Formula & Symmetry & System & Theory & Remark & Result \\
\hline
CuNiO$_2$ & I4$_1$22 & (100) in-plane biaxial strain of +2% & PBEsol+DMFT & - & largest lasting moment of a d shell in the paramagnet 1.805 μB; largest instantaneous moment of a d shell 1.859 μB \\
CoWS$_2$Se$_2$ & P-3m1 & - & PBEsol+DMFT & - & largest lasting moment of a d shell in the paramagnet 0.139 μB; largest instantaneous moment of a d shell 1.341 μB; mass enhancement of the quasiparticles 1.094 \\
CoZrO$_3$ & R-3 & - & PBEsol+DMFT & - & largest lasting moment of a d shell in the paramagnet 2.880 μB; largest instantaneous moment of a d shell 2.903 μB \\
Cr4InGa & P4/nmm & - & PBEsol+DMFT & - & largest lasting moment of a d shell in the paramagnet 0.952 μB; largest instantaneous moment of a d shell 2.359 μB; mass enhancement of the quasiparticles 1.783 \\
NdVO$_3$ & Pm-3m & - & PBEsol+DMFT & - & largest lasting moment of a d shell in the paramagnet 1.416 μB; largest instantaneous moment of a d shell 1.990 μB; mass enhancement of the quasiparticles 3.504 \\
CrMoP$_2$ & P-6m2 & ordered, space group P-6m2, 6% unlike pairs & PBEsol+DMFT & - & largest lasting moment of a d shell in the paramagnet 0.373 μB; largest instantaneous moment of a d shell 1.970 μB; mass enhancement of the quasiparticles 1.302 \\
CaRuO$_4$ & I4$_1$/amd & (001) in-plane biaxial strain of -3% & PBEsol+DMFT & - & largest lasting moment of a d shell in the paramagnet 1.243 μB; largest instantaneous moment of a d shell 1.935 μB \\
FeCoSi & P3m1 & (11-20) in-plane biaxial strain of -1% & PBEsol+DMFT & - & largest lasting moment of a d shell in the paramagnet 2.326 μB; largest instantaneous moment of a d shell 2.580 μB \\
LaY$_2$Co$_2$B$_2$N$_3$ & I4/mmm & - & PBEsol+DMFT & - & largest lasting moment of a d shell in the paramagnet 0.067 μB; largest instantaneous moment of a d shell 1.311 μB; mass enhancement of the quasiparticles 1.116 \\
Cr$_4$Al$_{11}$ & P-1 & pressurized to 12 GPa & PBEsol+DMFT & doubtful: the cells may differ in a second way, such as a distortion that only some of them made, so their differences needn't come from the stated change & largest lasting moment of a d shell in the paramagnet 0.432 μB; largest instantaneous moment of a d shell 1.991 μB \\
potassium trifluoromanganate & I4/mcm & +3% strain along [001], no Poisson relaxation & PBEsol+DMFT & not the ground state & largest lasting moment of a d shell in the paramagnet 4.915 μB; largest instantaneous moment of a d shell 4.924 μB \\
Co$_3$Si$_2$ & P4/mmm & - & PBEsol+DMFT & - & largest lasting moment of a d shell in the paramagnet 1.585 μB; largest instantaneous moment of a d shell 1.853 μB \\